In the lab, Sr5Bi3 (P63/mcm) shows a density of 5.77 g/cm³ (Mn5Si3 type, X-ray diffraction). Calculations on Sr5Bi3 (P63/mcm, no. 193) with r²SCAN+rVV10 yield a shear modulus of 21.9 GPa, a Young's modulus of 53.3 GPa, a Poisson ratio of 0.21, a density of 5.84 g/cm³, a hydrostatic bulk modulus of 29.7 GPa and a universal anisotropy index of 0.48.

Calculations on FeGe2F6 (C2/c) with r²SCAN+U+rVV10 yield a shear modulus of 13.4 GPa, a Young's modulus of 33.7 GPa, a Poisson ratio of 0.26, a density of 4.07 g/cm³, a hydrostatic bulk modulus of 16.0 GPa and a universal anisotropy index of 4.6.

Calculations on Ba2Zn2Ga3 (C2/m, no. 12) with DFT (r2SCAN) yield a shear modulus of 19.1 GPa, a Young's modulus of 48.8 GPa, a Poisson ratio of 0.28, a density of 5.44 g/cm³, a hydrostatic bulk modulus of 36.0 GPa and a universal anisotropy index of 1.1.

Calculations on MgCoIn (Pmmm, no. 47) with DFT (r2SCAN) yield a shear modulus of 46.8 GPa, a Young's modulus of 115 GPa, a Poisson ratio of 0.23, a density of 5.73 g/cm³, a hydrostatic bulk modulus of 69.8 GPa and a universal anisotropy index of 0.62.

Calculations on Ba4ZrSe6 (R-3c) with r²SCAN+rVV10 yield a shear modulus of 25.6 GPa, a Young's modulus of 64.2 GPa, a Poisson ratio of 0.25, a density of 5.33 g/cm³, a hydrostatic bulk modulus of 42.8 GPa and a universal anisotropy index of 0.17.

Calculations on SrMgPd2Zn (I-4m2, no. 119) with DFT (r2SCAN) yield a shear modulus of 22.9 GPa, a Young's modulus of 61.9 GPa, a Poisson ratio of 0.35, a density of 6.24 g/cm³, a hydrostatic bulk modulus of 68.4 GPa and a universal anisotropy index of 0.44.

Calculations on Nb6NiGa (Pm-3, no. 200) with DFT (r2SCAN) yield a shear modulus of 79.7 GPa, a Young's modulus of 209 GPa, a Poisson ratio of 0.31, a density of 8.50 g/cm³, a hydrostatic bulk modulus of 181 GPa and a universal anisotropy index of 0.43.

Calculations on Hf3RuZn2 (P4/mmm, no. 123) with DFT (r2SCAN) yield a shear modulus of 71.0 GPa, a Young's modulus of 184 GPa, a Poisson ratio of 0.29, a density of 12.2 g/cm³, a hydrostatic bulk modulus of 147 GPa and a universal anisotropy index of 0.47.